{"compound": "GaPbAg2La4", "space_group": "R-3m", "method": "HSE06", "theoretical band gap [eV]": 0.00}
{"compound": "Be2CuScTe4", "space_group": "I-42m", "method": "PBEsol", "elastic constant C13 [GPa]": 48.12, "elastic constant C33 [GPa]": 91.08, "elastic constant C44 [GPa]": 16.33, "Poisson's ratio (Hill average)": 0.363, "longitudinal speed of sound in a polycrystal [km/s]": 3.841, "transverse speed of sound in a polycrystal [km/s]": 1.779}
{"compound": "SrBa2I6", "space_group": "P-62m", "method": "PBEsol", "mean electron effective mass [m_e]": 0.48}
{"compound": "Ag4S3", "space_group": "I41/amd", "method": "LDA", "density of states within about 0.4 eV of the Fermi level [states/eV per atom]": 0.390}
{"compound": "AlAgMg2Te4", "space_group": "I-42m", "method": "HSE06", "volume [Å³/atom]": 32.3}
{"compound": "HgCdBeSe3", "space_group": "P3m1", "system": "(0001) biaxial strain, ε = +1%", "method": "MVS", "mean electron effective mass [m_e]": 0.16}
{"compound": "Al3Cu3Pd4Ni2", "space_group": "P3m1", "method": "SevenNet-l3i5 (machine-learned potential)", "formation energy [eV/atom]": -0.43}
{"compound": "ordered InTe0.25Se0.25S0.5", "space_group": "P1", "method": "HSE06+D3", "lattice constant a [Å]": 8.024, "lattice constant b [Å]": 8.029, "lattice constant c [Å]": 9.107, "density [g/cm³]": 4.984, "mean distance to the nearest neighbour [Å]": 2.586}
{"compound": "NbBaS3", "space_group": "Pm-3m", "method": "PBEsol+DMFT", "largest lasting moment of a d shell in the paramagnet [μB]": 0.144, "largest instantaneous moment of a d shell [μB]": 1.708, "mass enhancement of the quasiparticles": 1.126}
{"compound": "PtCo4Fe5", "space_group": "P4/mmm", "system": "+3.6% strain applied along the [001] axis", "method": "PBEsol", "lattice constant a [Å]": 2.712, "lattice constant c [Å]": 15.65, "density [g/cm³]": 10.24, "mean distance to the nearest neighbour [Å]": 2.447, "shortest distance from Pt to its first shell of neighbours [Å]": 2.673, "longest distance from Pt to its first shell of neighbours [Å]": 2.712}
{"compound": "SbIn3O6", "space_group": "P21/m", "method": "r2SCAN", "theoretical smallest direct gap [eV]": 1.371}
{"compound": "Co3Fe", "space_group": "P4/mmm", "method": "PBEsol", "remark": "not the ground state", "net magnetic moment [μB/atom]": 0.93}
{"compound": "HgAu2SiSTe3", "space_group": "Cm", "method": "PBE0-1/3", "theoretical smallest direct gap [eV]": 1.915}
{"compound": "LuLaP2", "space_group": "Imma", "method": "MACE-MPA-0 (machine-learned potential)", "transverse speed of sound in a polycrystal [km/s]": 2.900, "elastic Debye temperature [K]": 330.0}
{"compound": "Bi2Cd4O", "space_group": "I4/mmm", "method": "r2SCAN", "volume [Å³/atom]": 24.0}
{"compound": "AgPd2Zn", "space_group": "P4/mmm", "system": "started as Cmmm", "method": "optB88-vdW", "density of states within about 0.2 eV of the Fermi level [states/eV per atom]": 0.210, "mean Fermi velocity [10⁵ m/s]": 7.157, "energy relative to the Fm-3m structure [meV/atom]": 9.54}